r2SCAN meta-GGA gives interstitial F at the metastable form of the coincidence interface of Si-terminated NiSi2(111) with N-terminated TiN(111) (site of lowest segregation energy, one solute atom per 0.88 nm², near-coincidence match of 7:12 surface cells, in-plane rotation 10.9°, misfit accommodated by straining TiN -2.8% and -2.8%) (remark: an idealized interface, with no sites tried inside the TiN; the clean interface may be only metastable) a shortest F-Si distance from the solute of 1.65 Å, a shortest F-Ni distance from the solute of 1.98 Å, a Bader charge of the F solute of -0.89 e and a Voronoi volume of the F solute of 12.4 Å³.